DFT results

Crystal & Space group & System & Theory & Mean distance to the nearest neighbour [Å] & Distance between the film's outermost nuclei [Å] & Shortest distance between two atoms [Å] \\
\hline
CdSnZn2Te4 & I-4, #82 & (100) facet, t_film = 9.8 Å & HSE & 2.666 & 9.400 & 2.515 \\